Simulation summary

| formula | space group | theory | γ_surf [J/m^2] |
|---|---|---|---|
| (100) ordered Mg0.5Zn0.5SnAs2 surface | I-4 | r2SCAN+rVV10 | 0.95 |